Calculated properties

crystal  symmetry  functional  formation energy [eV per atom]
CeNpSbN2  I4mm  DFT (r2SCAN)  -1.4
IrV$_{3}$Te$_{8}$  C2/m  r²SCAN+rVV10  -0.4